Calculations on interstitial H in amorphous In-Ge-O with an In/Ge atomic ratio of 5/1 (structure 4, 155 atoms per cell, E_F = E_C, μ = ½E(H2)) with HSE06 (relaxed in HSE06) (remark: a learned potential made the glass; not checked against measurements) yield a minimum formation energy among the sites for charge +1 of -1.37 eV and a formation energy E_f at the most favorable site for charge -1, with the -1 state restricted to the hydride of 0.76 eV. Calculations on interstitial H in amorphous Sn-Zn oxide (Sn:Zn = 1:1) (155-atom sample no. 1, Fermi level at the conduction band minimum, against ½H2) with HISS (remark: a learned potential made the glass; not checked against measurements; includes a lasting rearrangement of the glass) yield a lowest formation energy over all sites for a hydroxyl next to two trapped electrons at charge -1 of -0.53 eV. Calculations on interstitial H in amorphous In-Sn-O with an In/Sn atomic ratio of 9/1 (structure 4, 153 atoms per cell, E_F = E_C, μ = ½E(H2)) with DFT (r2SCAN) (remark: a learned potential made the glass; not checked against measurements; includes a lasting rearrangement of the glass) yield a lowest formation energy over all sites for a hydroxyl next to two trapped electrons at charge -1 of 0.94 eV. Calculations on interstitial H in amorphous In-W oxide (In:W = 5:1) (165-atom sample no. 2, Fermi level at the conduction band minimum, against ½H2) with HSE06 (relaxed in HSE06) (remark: a learned potential made the glass; not checked against measurements; includes a lasting rearrangement of the glass) yield a lowest formation energy over all sites for a hydroxyl next to two trapped electrons at charge -1 of -0.41 eV. Calculations on interstitial H in amorphous In-W-O with an In/W atomic ratio of 14/1 (structure 4, 156 atoms per cell, E_F = E_C, μ = ½E(H2)) with hybrid DFT (HSE06) (remark: a learned potential made the glass; not checked against measurements; the trap may ionise in a larger cell; includes a lasting rearrangement of the glass) yield a lowest formation energy over all sites for a hydroxyl next to two trapped electrons at charge -1 of -0.10 eV. Calculations on amorphous indium tin zinc oxide (In:Sn:Zn = 1:1:1 in atomic ratio) with interstitial hydrogen (structure 2, 150 atoms per cell, E_F = E_C, μ = ½E(H2)) with DD-PBE0 (remark: a learned potential made the glass; not checked against measurements) yield a minimum formation energy among the sites for charge +1 of -1.33 eV and a formation energy E_f at the most favorable site for charge -1, with the -1 state restricted to the hydride of 0.53 eV. With DFT (r2SCAN), we obtain for a-SnO2:H_i (structure 4, 156 atoms per cell, E_F = E_C, μ = ½E(H2)) (remark: a learned potential made the glass; not checked against measurements) a minimum formation energy among the sites for charge +1 of -2.04 eV and a formation energy E_f at the most favorable site for charge -1, with the -1 state restricted to the hydride of 0.63 eV. Calculations on interstitial H in amorphous In-Mg-O with an In/Mg atomic ratio of 5/1 (structure 6, 145 atoms per cell, E_F = E_C, μ = ½E(H2)) with HSE06 (relaxed in HSE06) (remark: a learned potential made the glass; not checked against measurements) yield a minimum formation energy among the sites for charge +1 of -1.66 eV and a formation energy E_f at the most favorable site for charge -1, with the -1 state restricted to the hydride of 1.19 eV. Calculations on amorphous indium tin zinc oxide (In:Sn:Zn = 4:1:1 in atomic ratio) with interstitial hydrogen (structure 1, 150 atoms per cell, E_F = E_C, μ = ½E(H2)) with HISS (remark: a learned potential made the glass; not checked against measurements) yield a minimum formation energy among the sites for charge +1 of -1.09 eV and a formation energy E_f at the most favorable site for charge -1, with the -1 state restricted to the hydride of 0.53 eV. With hybrid DFT (HSE06), we obtain for interstitial H in amorphous Sn-Zn-O with an Sn/Zn atomic ratio of 1/2 (structure 5, 154 atoms per cell, E_F = E_C, μ = ½E(H2)) (remark: a learned potential made the glass; not checked against measurements; includes a lasting rearrangement of the glass) a lowest formation energy over all sites for a hydroxyl next to two trapped electrons at charge -1 of -0.87 eV.